{"formula": "Si3As2O9", "sg": "I-43m, #217", "xc": "r2SCAN", "density [g/cm³]": 3.48, "energy above competing phases [meV/atom]": 18, "cohesive energy [eV/atom]": 5.61}